Simulation summary

GGA-PBE predicts that CaCdAsBr [P-6m2, hexagonal] has an energy of formation of -0.96 eV per atom.
PBE0 predicts that B20 CoSi [P213] (+3% biaxial strain in the (001) plane) (remark: doubtful: the step to a band edge, which was taken from another method's bands, may not hold here) has a theoretical band gap of 0.78 eV.
MACE-MPA-0 (machine-learned potential) gives FeCoSi4 [P4/mmm, tetragonal] an energy relative to the R-3m order of -4.766 meV/atom.
PBE+D3(BJ) predicts that ZrSe2 [P-3m1, trigonal] (remark: without LO-TO splitting) has a top optical phonon of 250 cm⁻¹.
GGA-PBEsol predicts that K2NaAlF6 [Fm-3m, cubic] ((111) biaxial strain, ε∥ = +2%, ε⊥ = 0) has a mean electron mass of 0.54 electron masses.
GGA-PBEsol predicts that Ce2Ru3Pt3B4 [P6/mmm] (remark: doubtful) has a density of states within about 0.4 eV of the Fermi level of 0.969 states/eV per atom, a spin polarisation near the Fermi level of 21.02 % and a largest spin moment on one atom of 0.340 μB.
GGA-PBEsol gives GaSc3N4 [P-43m, cubic] a density of 3.999 g/cm³, a mean distance to the nearest neighbour of 2.031 Å, a lattice constant a of 4.765 Å and a mean distance from the Sc site to its 4 nearest neighbours of 2.086 Å.
GGA-PBEsol gives O3-NaCrO2 (remark: not the ground state) a net moment of 0.75 μB per atom.
DFT-LDA predicts that TiRu2Al [P4/mmm, tetragonal] has a lowest optical phonon at the zone centre (negative if imaginary) of 159.8 cm⁻¹.
GGA-PBEsol gives WCo2Cu [P3m1, trigonal] an energy of formation of 0.29 eV per atom.
PET-OMat-S (machine-learned potential) gives FeMn3PtNi3 [P-4m2, tetragonal] a shear modulus (Hill average) of 71.54 GPa, a Young's modulus (Hill average) of 175.7 GPa, an elastic constant C11 of 184.9 GPa, an elastic constant C12 of 113.8 GPa, an elastic constant C13 of 64.66 GPa and an elastic constant C33 of 139.5 GPa.
SevenNet-0 (machine-learned potential) gives Li2TaSbO6 [R-3, rhombohedral] a lowest optical phonon at the zone centre (negative if imaginary) of -45.53 cm⁻¹.
GGA-PBEsol gives hcp Ag [P6_3/mmc, hexagonal] a density of states within about 0.2 eV of the Fermi level of 0.296 states/eV per atom.
WC predicts that BaCuSb [P6_3/mmc, hexagonal] (under an applied pressure of 1 GPa) has a density of states within about 0.2 eV of the Fermi level of 0.138 states/eV per atom.
GGA-PBE predicts that AlBN2 [P-4m2, tetragonal] (biaxial ε∥ = +2%, (100) plane) has a volume of 8.5 Å³ per atom.
GGA-PBEsol gives AgInSTe [I212121] (-2.25% uniaxial strain along [010], other dimensions held) a mean distance to the nearest neighbour of 2.558 Å, a shortest distance from Ag to its first shell of neighbours of 2.488 Å and a longest distance from Ag to its first shell of neighbours of 2.744 Å.